First-principles data

1. cubic NbCoCu₄ [F4̄3m, no. 216], +1.5% biaxial strain in the (001) plane: HSE06 mean atomic volume 12.6 Å³ per atom
2. TiCoAl [P-62m]: rMS-RPBEl magnetization M 0.03 Bohr magnetons per atom
3. rhombohedral FeCo₂Ni₂ [R3m, no. 160], +0.75% biaxial strain in the (0001) plane: PBEsol DOS within ~0.2 eV of EF 1.184 states/eV per atom, spin polarization near the Fermi level -66.63 %, largest on-site spin moment 2.427 μB, strain energy Es 1.497 meV/atom, average of the two in-plane principal stresses (tension taken as positive) 3.062 GPa
4. orthorhombic In₃PAs₂ [Imm2, no. 44], -1.6% biaxial strain in the (001) plane: PET-OMAD-S+D3(BJ) (machine-learned potential) strain energy Es 3.221 meV/atom, average of the two in-plane principal stresses (tension taken as positive) -1.242 GPa
5. orthorhombic SrAu₂GeS₂Se₂ [P2₁2₁2, no. 18], P21212 order with 54% unlike pairs: WC orientationally averaged effective hole mass (harmonic average) 0.629 m_e
6. triclinic HfZrPdS₆ [P1, no. 1], +2% biaxial strain in the (010) plane: rev-vdW-DF2 (remark: doubtful: it relaxed to a cell whose proportions differ from the given one's by over 8%) me* 0.40 m_e
7. C8H7NTe2 [P21]: LDA calculated band gap 0.52 eV
8. cubic NaVBr₆ [F4̄3m, no. 216]: PET-OMat-S (machine-learned potential) ΔEf -0.96 eV atom⁻¹